Simulation summary

bare C54-TiSi2(001), C atom (bonded to 4 C) of intact adsorbed dicobalt hexacarbonyl tert-butylacetylene, coverage 0.64 per nm² by r²SCAN ΔSCF on r²SCAN+rVV10 geometries (remark: its lab check passed, but had no case like this; the thin slab distorts; the surface is metastable, as it has a lower form; partly dissociated, with a bond stretched by over 18%; a charge-transfer final state, so the main line may lie higher) → BE(C 1s) relative to the Fermi edge with single-line experimental calibration 285.19 eV
orthorhombic Hf-Au compound HfAu3 [Pmmn], with the a axis shorter than b by r²SCAN + spin-orbit coupling (remark: not checked against measurements) → squared Drude plasma frequency (ħω_p)² along a 19.6 eV², ħ²ω_p² (Drude, E ∥ b) 30.7 eV², square of the intraband plasma energy along the c axis 12.7 eV²
amorphous Ga-Zn oxide (Ga:Zn = 2:1), O atom (bonded to 3 Ga and 1 Zn at 1.84 to 2.50 Å), defect-free, quenched sample 5 by r²SCAN with semicore states (remark: such values missed their lab check; a learned potential made the glass) → ¹⁷O quadrupole coupling constant (C_Q) 4.92 MHz
interstitial O in the subsurface of Si/Ti-terminated TiSi(210), axes b < c < a, 1.0 O atoms/nm², most stable site 2.15 to 4.3 Å deep by rev-vdW-DF2 → largest shift in a host atom's position 0.22 Å, host-lattice strain energy 0.72 eV